hybrid DFT (HSE06) predicts that tetragonal BeCN2 (I-4m2, #119) (external pressure of 10 GPa) has a calculated minimum vertical band gap of 5.273 eV. OFR2 gives tetragonal ordered Mg0.4Zn0.6O (I-4m2, #119) ((001) biaxial strain, ε = -3%) a calculated minimum vertical band gap of 1.335 eV. Experimentally, Mg0.4Zn0.6O (alloy, wurtzite, P63mc) has an optical gap of 4.35 eV (film, 298 K, approximate, excitonic absorption edge, barrier layers, optical transmittance). DSH gives scheelite-type O4PbW (initial space group C2/c) a calculated minimum vertical band gap of 5.376 eV. Experimentally, it has a band gap of 3.9 eV (scheelite). DFT (LDA) gives orthorhombic Ge2O6ScTa (Amm2, #38) a calculated minimum vertical band gap of 2.967 eV. hybrid DFT (HSE06) gives Cd4STe3 (R3m) a calculated minimum vertical band gap of 1.057 eV. GLLB-SC predicts that trigonal Al3As4In3Sb2 (P3m1, #156) ((11-20) biaxial strain, ε = -1%) has a calculated minimum vertical band gap of 0.635 eV. DFT (r2SCAN) predicts that rhombohedral ordered PbGeS1.5Se0.5 (R-3m, #166) has a calculated minimum vertical band gap of 0.274 eV. hybrid DFT (HSE06) predicts that orthorhombic Ga2Ru (Fddd, #70) has a calculated minimum vertical band gap of 1.518 eV. hybrid DFT (HSE06) predicts that Cs2HgGeS4 (C2) (on the lattice of Cs2HgSnS4) has a calculated minimum vertical band gap of 2.942 eV. HSE06+D3(BJ) predicts that α-Sb2Te3 (strained +2.4% in shear between [1-100] and [11-20]) (remark: doubtful: the gap is so narrow that the bands may be crossed or inverted) has a calculated minimum vertical band gap of 0.031 eV. rSCAN predicts that trigonal AlBGaP3 (P3m1, #156) (external pressure of 4 GPa) has a calculated minimum vertical band gap of 1.415 eV. hybrid DFT (HSE06) gives hexagonal BaBr2 (uniaxial [1-100] strain of +1.5%) a calculated minimum vertical band gap of 4.951 eV. AM05 gives trigonal Ag2BaMgO8V2 (P-3, #147) a calculated minimum vertical band gap of 3.060 eV. DFT-PBEsol gives CsAg2TlCl4 (P2/m) (on the lattice of CsK2TlCl4) a calculated minimum vertical band gap of 2.603 eV. hybrid DFT (HSE06) gives CuPt-ordered In0.5Ga0.5As (R3m, #160) a calculated minimum vertical band gap of 0.453 eV. Measurements on In0.5Ga0.5As (alloy, F-43m) find a band gap of 0.72 eV (polycrystal, 300 K, direct, n = 5e16 to 2.5e18 cm-3, photoconductivity). hybrid DFT (HSE06) gives orthorhombic I4LiNa2Tl (Cmmm, #65) ((010) biaxial strain, ε = -0.5%) a calculated minimum vertical band gap of 4.042 eV. AM05 gives hexagonal P3YZn3 (P63/mmc, #194) a calculated minimum vertical band gap of 1.130 eV. hybrid DFT (HSE06) gives orthorhombic ordered InP0.4As0.4Sb0.2 (Imm2, #44) a calculated minimum vertical band gap of 0.345 eV. B1WC gives chalcopyrite Ga0.5Al0.5As (I-42d, #122) a calculated minimum vertical band gap of 2.070 eV. hybrid DFT (HSE06) gives trigonal Ga3InN6Sc2 (P-3m1, #164) a calculated minimum vertical band gap of 2.977 eV. hybrid DFT (HSE06) gives PbTiO3 (P21/m) (-3% biaxial strain in the (100) plane) a calculated minimum vertical band gap of 4.129 eV, a strain energy per atom of 7.583 meV atom⁻¹ and an average in-plane stress (σxx + σyy)/2 (tensile > 0) of -2.448 GPa. r2SCAN+D3(BJ) gives monoclinic BBrClI (P21/m, #11) a calculated minimum vertical band gap of 3.824 eV. hybrid DFT (HSE06) gives Cu2HfSe3 (C2/m) a calculated minimum vertical band gap of 1.513 eV. MS0 gives monoclinic S2Se4Ta2W (Cm, #8) (remark: doubtful: the gap is so narrow that the bands may be crossed or inverted) a calculated minimum vertical band gap of 0.271 eV.